harmonic transition-state theory on rev-vdW-DF2 gives *BH$_{2}$N(C(CH$_{3}$)(NCH$_{3}$))(CH$_{3}$) → *BHN(C(CH$_{3}$)(NCH$_{3}$))(CH$_{3}$) + *H over Cu(111) (remark: this method missed its lab check on barriers) a decadic logarithm of the forward rate coefficient in s⁻¹ at 200 °C of 6.6, a decadic logarithm of the forward rate coefficient in s⁻¹ at 300 °C of 7.8, a decadic logarithm of the forward rate coefficient in s⁻¹ at 400 °C of 8.6, a log10 of the site-normalized backward rate constant in s⁻¹ at unit coverages, 300 °C of 11.0 and a log10 γ at 300 °C, γ = reaction probability per gas-surface collision of -1.4.
harmonic transition-state theory on optB88-vdW//rev-vdW-DF2 gives CH$_{2}$OH* → CH$_{2}$* + OH* on TaN(10$\bar{1}$1) (ε phase, N-term.) (remark: the same calculation in rev-vdW-DF2 missed its lab check on barriers) a decadic logarithm of the forward rate coefficient in s⁻¹ at 200 °C of 9.9, a decadic logarithm of the forward rate coefficient in s⁻¹ at 300 °C of 10.5, a decadic logarithm of the forward rate coefficient in s⁻¹ at 400 °C of 10.9 and a log10 of the site-normalized backward rate constant in s⁻¹ at unit coverages, 300 °C of -9.4.
harmonic transition-state theory on rev-vdW-DF2 gives the reaction Al(N(CH3)2)(CH3)* → Al(N(CH3)2)* + CH3* on W(110) (remark: this method missed its lab check on barriers) a decadic logarithm of the forward rate coefficient in s⁻¹ at 200 °C of 5.7, a decadic logarithm of the forward rate coefficient in s⁻¹ at 300 °C of 6.6, a decadic logarithm of the forward rate coefficient in s⁻¹ at 400 °C of 7.3 and a log10 of the site-normalized backward rate constant in s⁻¹ at unit coverages, 300 °C of 6.0.
harmonic transition-state theory on rev-vdW-DF2 predicts that ring opening of adsorbed cyclo[CCCH(O)CHCHCH] to CHCHCHCCCHO* on Rh(211) (remark: this method missed its lab check on barriers) has a decadic logarithm of the forward rate coefficient in s⁻¹ at 200 °C of 4.8, a decadic logarithm of the forward rate coefficient in s⁻¹ at 300 °C of 6.4, a decadic logarithm of the forward rate coefficient in s⁻¹ at 400 °C of 7.5 and a log₁₀ of the backward rate constant k$_{b}$ (s⁻¹) at 300 °C of 3.3.
harmonic transition-state theory on RPBE//rev-vdW-DF2 gives the surface reaction CH3C(O)CHCHCHC(ads) + O(ads) → CH3C(O)CHCCHC(ads) + OH(ads) on Ru(0001) a log10 of the forward rate constant in site⁻¹ s⁻¹ at 200 °C and unit coverages of -2.4, a log10 of the forward rate constant in site⁻¹ s⁻¹ at 300 °C and unit coverages of 0.3, a log10 of the forward rate constant in site⁻¹ s⁻¹ at 400 °C and unit coverages of 2.3 and a log10 of the site-normalized backward rate constant in s⁻¹ at unit coverages, 300 °C of 2.7.
harmonic transition-state theory on r²SCAN+rVV10//rev-vdW-DF2 predicts that AlClI(a) → AlCl(a) + I(a) on the Al-terminated (001) face of θ-CuAl$_{2}$ (remark: the same calculation in rev-vdW-DF2 missed its lab check on barriers; the saddle has no imaginary mode on a rigid slab) has a decadic logarithm of the forward rate coefficient in s⁻¹ at 200 °C of 7.2, a decadic logarithm of the forward rate coefficient in s⁻¹ at 300 °C of 8.1, a decadic logarithm of the forward rate coefficient in s⁻¹ at 400 °C of 8.8 and a log10 of the site-normalized backward rate constant in s⁻¹ at unit coverages, 300 °C of 9.3.
harmonic transition-state theory on optB88-vdW//rev-vdW-DF2 predicts that the reaction (Cp)* → CHCHCHCHCH* on Si-terminated NiSi2(111) (remark: the same calculation in rev-vdW-DF2 missed its lab check on barriers) has a decadic logarithm of the forward rate coefficient in s⁻¹ at 200 °C of -5.1, a decadic logarithm of the forward rate coefficient in s⁻¹ at 300 °C of -2.1, a decadic logarithm of the forward rate coefficient in s⁻¹ at 400 °C of 0.0 and a log₁₀ of the backward rate constant k$_{b}$ (s⁻¹) at 300 °C of 1.9.
harmonic transition-state theory on RPBE//rev-vdW-DF2 predicts that the reaction Ti(N(CH3)2)* → Ti(CH3NCH2)* + H* on Al-terminated γ-TiAl(110) (remark: the barrier may be too low, as DFT didn't follow the whole path) has a decadic logarithm of the forward rate coefficient in s⁻¹ at 200 °C of 7.1, a decadic logarithm of the forward rate coefficient in s⁻¹ at 300 °C of 8.1, a decadic logarithm of the forward rate coefficient in s⁻¹ at 400 °C of 8.8 and a log10 of the site-normalized backward rate constant in s⁻¹ at unit coverages, 300 °C of 6.0.
harmonic transition-state theory on RPBE//rev-vdW-DF2 predicts that CH$_{3}$C(CH$_{2}$)CH$_{3}$* + O* → CH$_{3}$C(CH$_{2}$)CH$_{2}$* + OH* on Mo(321) has a log10 of the forward rate constant in site⁻¹ s⁻¹ at 200 °C and unit coverages of -1.2, a log10 of the forward rate constant in site⁻¹ s⁻¹ at 300 °C and unit coverages of 1.2, a log10 of the forward rate constant in site⁻¹ s⁻¹ at 400 °C and unit coverages of 2.8 and a log10 of the site-normalized backward rate constant in s⁻¹ at unit coverages, 300 °C of 0.2.
harmonic transition-state theory on RPBE//rev-vdW-DF2 predicts that MoOBr$_{2}$(ads) → MoOBr(ads) + Br(ads) on Si-terminated Mo$_{3}$Si(110) has a decadic logarithm of the forward rate coefficient in s⁻¹ at 200 °C of 13.0, a decadic logarithm of the forward rate coefficient in s⁻¹ at 300 °C of 13.1, a decadic logarithm of the forward rate coefficient in s⁻¹ at 400 °C of 13.0 and a log10 of the site-normalized backward rate constant in s⁻¹ at unit coverages, 300 °C of 11.0.
harmonic transition-state theory on r²SCAN+rVV10//rev-vdW-DF2 predicts that Ni(CO)$_{3}$* → Ni(CO)$_{2}$* + CO* on Ni-terminated δ-Ni$_{2}$Si(100) (lattice parameters b < a < c) (remark: the same calculation in rev-vdW-DF2 missed its lab check on barriers) has a decadic logarithm of the forward rate coefficient in s⁻¹ at 200 °C of 8.2, a decadic logarithm of the forward rate coefficient in s⁻¹ at 300 °C of 9.1, a decadic logarithm of the forward rate coefficient in s⁻¹ at 400 °C of 9.7 and a log10 of the site-normalized backward rate constant in s⁻¹ at unit coverages, 300 °C of 6.7.
harmonic transition-state theory on rev-vdW-DF2 predicts that the reaction Ir(hfac)* + O* → Ir* + CF3C(O)2CHC(CF3)O* on Ir(211) (hfac: hexafluoroacetylacetonate) (remark: this method missed its lab check on barriers; the barrier may be too low, as DFT didn't follow the whole path; a much lower path may exist) has a log10 of the forward rate constant in site⁻¹ s⁻¹ at 200 °C and unit coverages of -8.9, a log10 of the forward rate constant in site⁻¹ s⁻¹ at 300 °C and unit coverages of -5.2, a log10 of the forward rate constant in site⁻¹ s⁻¹ at 400 °C and unit coverages of -2.6 and a log10 of the site-normalized backward rate constant in s⁻¹ at unit coverages, 300 °C of 4.4.
harmonic transition-state theory on r²SCAN+rVV10//rev-vdW-DF2 predicts that the reaction 2 NH2* → NH3* + NH* on N/Ti-terminated TiN(100) (remark: the same calculation in rev-vdW-DF2 missed its lab check on barriers) has a log10 of the forward rate constant in site⁻¹ s⁻¹ at 200 °C and unit coverages of 7.0, a log10 of the forward rate constant in site⁻¹ s⁻¹ at 300 °C and unit coverages of 8.1 and a log10 of the forward rate constant in site⁻¹ s⁻¹ at 400 °C and unit coverages of 8.9.
harmonic transition-state theory on rev-vdW-DF2 predicts that the reaction Al(Cp)* → Al* + (Cp)* on Al-terminated RuAl(100) (remark: this method missed its lab check on barriers; DFT didn't follow the whole path) has a decadic logarithm of the forward rate coefficient in s⁻¹ at 200 °C of 9.5, a decadic logarithm of the forward rate coefficient in s⁻¹ at 300 °C of 9.9, a decadic logarithm of the forward rate coefficient in s⁻¹ at 400 °C of 10.3, a log10 of the site-normalized backward rate constant in s⁻¹ at unit coverages, 300 °C of 7.1 and a log10 γ at 300 °C, γ = reaction probability per gas-surface collision of 0.0.
harmonic transition-state theory on RPBE//rev-vdW-DF2 gives CHCHC* → CCHC* + H* on Ni(111) a decadic logarithm of the forward rate coefficient in s⁻¹ at 200 °C of 5.0, a decadic logarithm of the forward rate coefficient in s⁻¹ at 300 °C of 6.5, a decadic logarithm of the forward rate coefficient in s⁻¹ at 400 °C of 7.5 and a log10 of the site-normalized backward rate constant in s⁻¹ at unit coverages, 300 °C of 7.7.
harmonic transition-state theory on RPBE//rev-vdW-DF2 predicts that the surface reaction NH(ads) → H(ads) + N(ads) on Si-terminated t-MoSi$_{2}$(112), t = tetragonal has a decadic logarithm of the forward rate coefficient in s⁻¹ at 200 °C of 1.2, a decadic logarithm of the forward rate coefficient in s⁻¹ at 300 °C of 3.3 and a decadic logarithm of the forward rate coefficient in s⁻¹ at 400 °C of 4.8.
harmonic transition-state theory on RPBE//rev-vdW-DF2 gives the reaction Ru(chd)(CO)* → Ru(CO)* + chd* on Ru/Si-terminated CsCl-type RuSi(110) (chd: 1,3-cyclohexadiene) (remark: the path may rise further; only an estimate, as no saddle converged) a decadic logarithm of the forward rate coefficient in s⁻¹ at 200 °C of -4.7, a decadic logarithm of the forward rate coefficient in s⁻¹ at 300 °C of -1.6, a decadic logarithm of the forward rate coefficient in s⁻¹ at 400 °C of 0.5 and a log10 of the site-normalized backward rate constant in s⁻¹ at unit coverages, 300 °C of 8.7.
harmonic transition-state theory on rev-vdW-DF2 gives SiH$_{3}$SiH(ads) → SiH$_{3}$(ads) + SiH(ads) on C49-TiSi$_{2}$(021) (Si termination, a < c < b) (remark: this method missed its lab check on barriers) a decadic logarithm of the forward rate coefficient in s⁻¹ at 200 °C of 8.3, a decadic logarithm of the forward rate coefficient in s⁻¹ at 300 °C of 9.2, a decadic logarithm of the forward rate coefficient in s⁻¹ at 400 °C of 9.8 and a log10 of the site-normalized backward rate constant in s⁻¹ at unit coverages, 300 °C of 3.4.
harmonic transition-state theory on RPBE//rev-vdW-DF2 predicts that the surface dissociation step CH$_{3}$CH* + * → CH$_{2}$CH* + H* on Co/Si-terminated CoSi(100) has a decadic logarithm of the forward rate coefficient in s⁻¹ at 200 °C of 10.7, a decadic logarithm of the forward rate coefficient in s⁻¹ at 300 °C of 11.2, a decadic logarithm of the forward rate coefficient in s⁻¹ at 400 °C of 11.5 and a log10 of the site-normalized backward rate constant in s⁻¹ at unit coverages, 300 °C of 10.0.
harmonic transition-state theory on r²SCAN+rVV10//rev-vdW-DF2 gives the reaction SiH3I* → SiH3* + I* on Si-terminated tetragonal WSi2(112) (remark: the same calculation in rev-vdW-DF2 missed its lab check on barriers) a decadic logarithm of the forward rate coefficient in s⁻¹ at 200 °C of 10.5, a decadic logarithm of the forward rate coefficient in s⁻¹ at 300 °C of 10.7, a decadic logarithm of the forward rate coefficient in s⁻¹ at 400 °C of 10.9, a log10 of the site-normalized backward rate constant in s⁻¹ at unit coverages, 300 °C of -2.0 and a log10 γ at 300 °C, γ = reaction probability per gas-surface collision of -0.7.
harmonic transition-state theory on rev-vdW-DF2 gives formation of cyclo[C(CH$_{3}$)CH$_{2}$CH$_{2}$CH$_{2}$CH]* and H* from cyclo[C(CH$_{3}$)CH$_{2}$CH$_{2}$CH$_{2}$CH$_{2}$]* on the Pt(111) facet (remark: this method missed its lab check on barriers) a decadic logarithm of the forward rate coefficient in s⁻¹ at 200 °C of 8.3, a decadic logarithm of the forward rate coefficient in s⁻¹ at 300 °C of 9.1, a decadic logarithm of the forward rate coefficient in s⁻¹ at 400 °C of 9.7 and a log10 of the site-normalized backward rate constant in s⁻¹ at unit coverages, 300 °C of 4.6.
harmonic transition-state theory on RPBE//rev-vdW-DF2 gives C$_{2}$H$_{5}$* → CH$_{3}$CH* + H* on Co(0001) a decadic logarithm of the forward rate coefficient in s⁻¹ at 200 °C of 9.5, a decadic logarithm of the forward rate coefficient in s⁻¹ at 300 °C of 10.2, a decadic logarithm of the forward rate coefficient in s⁻¹ at 400 °C of 10.7 and a log10 of the site-normalized backward rate constant in s⁻¹ at unit coverages, 300 °C of 7.7.
harmonic transition-state theory on r²SCAN+rVV10//rev-vdW-DF2 gives the reaction AlH2(EtCp)* → AlH2* + (EtCp)* on Al/Ni-terminated NiAl(110) (remark: the same calculation in rev-vdW-DF2 missed its lab check on barriers; the saddle has no imaginary mode on a rigid slab; the barrier may be far too high, as the path may not begin at the reactant's lowest pose; DFT didn't follow the whole path; the saddle is mainly another motion than the bond's breaking) a decadic logarithm of the forward rate coefficient in s⁻¹ at 200 °C of 4.7, a decadic logarithm of the forward rate coefficient in s⁻¹ at 300 °C of 5.9, a decadic logarithm of the forward rate coefficient in s⁻¹ at 400 °C of 6.8, a log10 of the site-normalized backward rate constant in s⁻¹ at unit coverages, 300 °C of 9.3 and a log10 γ at 300 °C, γ = reaction probability per gas-surface collision of 0.0.
harmonic transition-state theory on rev-vdW-DF2 predicts that SiH$_{2}$I$_{2}$(ads) → SiHI$_{2}$(ads) + H(ads) on Si-terminated CoSi$_{2}$(111) (remark: this method missed its lab check on barriers; the saddle is mainly another motion than the bond's breaking) has a decadic logarithm of the forward rate coefficient in s⁻¹ at 200 °C of 9.1, a decadic logarithm of the forward rate coefficient in s⁻¹ at 300 °C of 9.6, a decadic logarithm of the forward rate coefficient in s⁻¹ at 400 °C of 10.0, a log10 of the site-normalized backward rate constant in s⁻¹ at unit coverages, 300 °C of -0.5 and a log10 γ at 300 °C, γ = reaction probability per gas-surface collision of -2.9.